DFT results

compound & space group & system & functional & remark & result \\
\hline
Sn adatom on free-standing monolayer 2H-MoTe$_2$ & - & - & HSE06 & not checked against measurements & binding energy of the free neutral atom to the sheet (positive if bound) 0.85 eV \\
SiI$_2$(CH$_3$)$_2$/Cu(111) & - & - & detailed balance with unit sticking on r2SCAN+rVV10//rev-vdW-DF2 & the same calculation in rev-vdW-DF2 missed its lab check on binding energies & lg(k$_{des}$/s⁻¹) at T = 200 °C 6.9; lg(k$_{des}$/s⁻¹) at T = 300 °C 8.5; lg(k$_{des}$/s⁻¹) at T = 400 °C 9.7 \\
MeOH adsorbed on 4H-SiC(0001), with one H on each top Si atom & - & undissociated, 1.02 molecules/nm² & ωB97M-V//r2SCAN+rVV10 & not checked against measurements & adsorption energy, defined as E(adsorbate/surface) − E(surface) − E(free adsorbate) -0.19 eV \\
elemental silicon & - & zirconium interstitial defect ($\mathrm{Zr_{i}}$), charge +2, spin 1, about C3v symmetry, nucleus: Si with 4 Si at 2.33 to 2.36 Å, 4.85 Å from the atom with the most spin, mean of 3 alike & r2SCAN on HSE06 geometries & the isotropic part lacks core polarization & A$_{iso}$(²⁹Si) -11.1 MHz; anisotropic ²⁹Si hyperfine constant b (A∥ = a + 2b) -0.75 MHz \\
Si$_3$Ge:Ga (P-4m2, 12.5% of Ge sites, [Ga] = 1.5×10²¹ cm⁻³) & - & non-SOC calculation, ordered alloy host at its undoped r2SCAN lattice constants, periodic neutral impurity array & LAK on r2SCAN geometries & not checked against measurements & Ω$_{cell}$ × rms hole–dopant matrix element M$_{kk}$′ for k and k′ 0.81 Å⁻¹ apart at 0.34 eV from the band edge 95 eV Å³ \\
the gas-phase reaction TiCl3(OCH2CF3) → TiCl3 + OCH2CF3 & - & - & a collision-limit estimate on CCSD(T)//PBE0-D3(BJ) & not checked against measurements & upper bound on log10(k∞/s⁻¹) at 200 °C -25.6; upper bound on log10(k∞/s⁻¹) at 300 °C -17.8; upper bound on log10(k∞/s⁻¹) at 400 °C -12.3 \\
isolated neutral Hf–W diatomic system & - & energetically most favorable electronic state identified & scalar-relativistic r2SCAN & - & highest occupied molecular orbital energy at a separation of 1.5 Å -3.13 eV; highest occupied molecular orbital energy at a separation of 1.6 Å -3.75 eV; highest occupied molecular orbital energy at a separation of 1.8 Å -3.40 eV; highest occupied molecular orbital energy at a separation of 2 Å -3.98 eV; highest occupied molecular orbital energy at a separation of 2.2 Å -4.09 eV \\
B–O scission in [BF(OH)$_2$-OH]⁻(aq) by HF(aq) & - & explicit solvation by 3 extra waters, 1 molar etchant, dissociative channel & ωB97M-V/C-PCM//B3LYP-D4 & this method missed its lab check; the change with temperature is unreliable & per-bond log10 TST rate (rate in s⁻¹) for 1 M etchant at T = 80 °C 7.9 \\
wurtzite GaN with Mg on 25% of the cation sites and Hf on 25% of the cation sites & - & stress-free, one quasi-random Ga24Mg12Hf12N48 cell, single domain & r2SCAN & not checked against measurements & e$_{33}$ 2.31 C/m²; e$_{31}$ -0.47 C/m²; e$_{15}$ -0.23 C/m²; effective piezoelectric stress coefficient e$_{31}$,f of a clamped film -1.90 C/m² \\
gaseous GeBr2 & - & name: dibromogermylene & CCSD(T)//ωB97X-D3(BJ) & not checked against measurements & adiabatic IP 9.66 eV; vertical electron affinity EA_v 1.39 eV; adiabatic electron affinity EA_ad 1.64 eV; anion VDE 1.82 eV \\
amorphous oxide of In and Zn in the atomic ratio 5:1 & - & In atom (bonded to 6 O at 2.13 to 2.20 Å), defect-free, melt-quenched sample 2 & HSE06 on r2SCAN geometries & such values missed their lab check, which had only other elements; a learned potential made the glass & C_Q(¹¹⁵In) -106 MHz \\
gas-phase reaction Sn(NMe2)(OH)3 → Sn(OH)3 + NMe2 & - & - & ωB97M-V//PBE0-D3(BJ) & not checked against measurements & bond dissociation enthalpy (BDE) at 298 K 245.3 kJ/mol; Gibbs free energy change of the reaction at 298 K and 1 bar 189 kJ/mol; Gibbs free energy change of the reaction at 500 K and 1 bar 151 kJ/mol; Gibbs free energy change of the reaction at 700 K and 1 bar 115 kJ/mol \\
HCN* decomposition to CH* + N* on the N termination of ε-TaN(10$\bar{1}$1) & - & - & RPBE//rev-vdW-DF2 & not checked against measurements & reaction energy relative to isolated adsorbed species, without coadsorbate interactions -0.62 eV \\
SiF$_2$CH$_3$* dissociation to CH$_3$* + SiF$_2$* on Si-terminated WSi$_2$(112) (tetragonal phase) & - & - & harmonic transition-state theory on RPBE//rev-vdW-DF2 & only an estimate, as no saddle converged & base-10 logarithm of the forward reaction rate constant in s⁻¹ at 200 °C -0.8; base-10 logarithm of the forward reaction rate constant in s⁻¹ at 300 °C 1.4; base-10 logarithm of the forward reaction rate constant in s⁻¹ at 400 °C 2.9; log10 of the reverse rate coefficient in s⁻¹ per surface site at 300 °C, for unit coverages of the reacting species 2.2 \\
adsorbate-free Mo (110) facet & - & F atom (in CF; bonded to C) of reacted CF2 (split into CF (on Mo) and F (on Mo)), adsorbed at a surface density of 0.89 × 10¹⁴ per cm² & RPBE ΔSCF on r2SCAN+rVV10 geometries & its lab check passed, but had no case like this; other products may be lower & Fermi-referenced F 1s XPS binding energy calibrated to a single measured peak 685.21 eV \\
F interstitial in 2:3:1 (In:Ga:Zn) amorphous In-Ga-Zn oxide & - & fluoride when the charge is -1, F bridging Ga, In and In at 1.90, 2.32 and 2.39 Å respectively, Fermi level at the CB minimum, chemical potential set by ½F$_2$ & HISS & a learned potential made the glass; not checked against measurements; one site in one model & formation energy at charge -1 -3.44 eV \\
gaseous VO(NH2)2⁺ & - & singlet, cation of: diamidooxovanadium & ωB97X-D3(BJ) & - & Hirshfeld charge on V 0.90 e; Hirshfeld charge on O -0.18 e; charge on each amido ligand (Hirshfeld) 0.14 e \\
N* on clean NiAl(110) & - & adsorbate surface density 1.08 × 10¹⁸ m⁻² & RPBE & the same calculation in r2SCAN+rVV10 missed its lab check; a bond of the surface opens & adsorption energy, defined as E(adsorbate/surface) − E(surface) − E(free adsorbate) -4.98 eV; adsorption energy referenced to half a gas-phase N$_2$ molecule 0.09 eV \\
tetragonal SnO$_2$ (P42/mnm) with 2.08% of the O atoms replaced by Se (1.1×10²¹ cm⁻³) & - & periodic array of neutral dopants, at the undoped r2SCAN lattice, site symmetry m, no spin-orbit coupling & r2SCAN & not checked against measurements; another form is close in energy, and other methods may prefer it & computed mean energy of the Se p level in the gap (above the valence band edge) 0.64 eV; computed bottom of the Se p level in the gap (above the valence band edge) 0.61 eV; computed top of the Se p level in the gap (above the valence band edge) 0.67 eV; fractional occupation of the Se p impurity level within the gap 100 %; share on Se of the Se p level in the gap 44 % \\
PH_ads → H_ads + P_ads on θ-CuAl$_2$(001), Al-terminated & - & - & RPBE//rev-vdW-DF2 & not checked against measurements & reaction energy relative to isolated adsorbed species, without coadsorbate interactions -0.40 eV \\
the aqueous equilibrium [WO3(OH)]⁻ + C2H2O4 ⇌ [WO2(C2O4)(OH)(H2O)]⁻ & - & ligand, in any protonation state: oxalate & ωB97M-V/SMD//B3LYP-D4 with no outer waters & not checked against measurements, and ωB97M-V/SMD's mean absolute error on binding constants is 8.1 log units & log K at 25 °C 10.6; standard free energy of reaction (ΔG°_r, 25 °C) -60.5 kJ/mol \\
the reaction Rh(MeCp)(chd)* + O* → Rh(chd)* + cyclo[C(CH3)(O)CHCHCHCH]* on Rh(211) & - & chd: 1,3-cyclohexadiene & RPBE//rev-vdW-DF2 & this method puts whole depositions too far uphill & reaction energy relative to isolated adsorbed species, without coadsorbate interactions -1.22 eV \\
Rh$_2$Si & Pnma, orthorhombic & Rh_Si–V_Si defect complex & PBEsol & the same calculation in r2SCAN missed its lab check on diffusion in compounds; a lower path may exist & a-axis diffusion barrier 2.72 eV; diffusion activation energy Q along the a axis, defect formation plus migration, stoichiometric composition at 300 °C 5.87 eV; migration barrier along the a axis relative to the lowest metastable state on the path 2.63 eV; b-axis migration barrier 2.57 eV; Q$_b$ (formation plus migration), stoichiometric composition at 300 °C 5.72 eV; c-axis migration barrier 3.01 eV \\
formation of [Fe(C$_2$H$_4$NO$_2$)(H$_2$O)$_4$]⁺ from [Fe(H$_2$O)$_6$]²⁺ and C$_2$H$_4$NO$_2$⁻ with release of 2 H$_2$O in aqueous solution & - & ligand, in any protonation state: glycinate & PBE0-D3(BJ)/SMD//B3LYP-D4 with 12 explicit outer waters & the same calculation in ωB97M-V/SMD missed its lab check; the method's mean absolute error on like measurements is 2.2 log units & base-10 logarithm of the binding constant K at 25 °C 5.8 \\
amorphous oxide of In and Ga in the atomic ratio 1:5 & - & Ga atom (bonded to 4 O; 3.99 Å from the defect) at an O vacancy holding one H (charge +1; as H on metal; the missing O was bonded to 1 In and 2 Ga; nearest metals Ga at 1.8 Å, In at 2.2 Å, Ga at 2.3 Å, Ga at 3.4 Å and Ga at 3.7 Å) & LAK on r2SCAN geometries & such values missed their lab check; a learned potential made the glass & ⁷¹Ga quadrupolar coupling constant C_Q 22.3 MHz \\
amorphous In-Ga-Zn-O (In:Ga:Zn = 1:2:1) & - & In atom (bonded to 6 O at 2.09 to 2.47 Å), defect-free, melt-quenched sample 3 & HSE06 on r2SCAN geometries & such values missed their lab check, which had only other elements; a learned potential made the glass; the sign means little, as η is near 1 & C_Q(¹¹⁵In) -127 MHz \\
β-Si3N4 & P63/m & interstitial Ir, net spin 1 μB at charge -2 and 0 μB at charge -3, in a metastable form at charge -2 & HSE06 & one charge is never the lowest (negative U); the carrier changes its orbital on the way; from an extrapolated curve; such barriers missed their lab check, and real ones can be far lower & classical thermal barrier for hole capture from the 1D configuration-coordinate model, starting charge state -3 2.30 eV \\
Al$_5$W & P6$_3$22, hexagonal & 0.2 at.% Al-rich & r2SCAN + transition-state theory with r2SCAN vibrations & this method missed its lab check on diffusion in compounds; a lower path may exist & activation energy for net-transport (non-tracer) diffusion of W along the c axis at 300 °C 5.24 eV; log10 of the mass-transport (non-tracer) diffusion coefficient of W along the c axis in cm²/s at 100 °C -72.8; log10 of the mass-transport (non-tracer) diffusion coefficient of W along the c axis in cm²/s at 300 °C -48.1; log10 of the mass-transport (non-tracer) diffusion coefficient of W along the c axis in cm²/s at 400 °C -41.3; frequency factor D$_0$ for net transport of tungsten along c, as distinct from tracer diffusion 0.008 cm²/s; ΔV* for W diffusion ∥ c (net transport, not tracer) 0.99 atomic volumes \\
surface-bound SiClI on (10$\bar{1}$1)-oriented hexagonal MoSi$_2$ with silicon termination & - & - & optB88-vdW//rev-vdW-DF2 & the same calculation in rev-vdW-DF2 missed its lab check; the surface itself rearranges & formation energy (gas-phase reference states: HCl, SiH$_4$, HI, H$_2$) -2.73 eV \\
amorphous In-Ga-Zn oxide (In:Ga:Zn = 5:1:6) & - & Zn atom (neighbours O at 1.90, 1.90, 2.04 and 2.22 Å; nearest metal Zn at 2.88 Å; 2.04 Å from the defect) at an O vacancy (charge +2; the missing O was bonded to 1 In and 3 Zn; nearest metals Zn at 2.0 Å, In at 2.3 Å, Zn at 2.4 Å, Zn at 2.5 Å and In at 3.6 Å) & LAK on r2SCAN geometries & such values missed their lab check; a learned potential made the glass & ⁶⁷Zn NMR quadrupolar coupling parameter C_Q 52.8 MHz; asymmetry parameter η of the electric field gradient tensor 0.44 \\
hydroxylated α-Al2O3(0001), with 15.3 bridging OH per nm² & - & band of the O-H stretch of hydrogen-bonded OH bonded to two Al and Hf (2 modes per cell) at the reacting site after the step O-H* + HfI4 → O-HfI3* + HI, 1.4 nm² cell & PBEsol & such values missed their lab check in r2SCAN+rVV10; the product may have lower forms & harmonic band position averaged over modes with intensities as weights 3152 1/cm \\
gas-phase reaction Se(NEtMe)2 → Se(NEtMe) + NEtMe & - & - & ωB97M(2)//PBE0-D3(BJ) & not checked against measurements & bond dissociation enthalpy (BDE) at 298 K 184.5 kJ/mol \\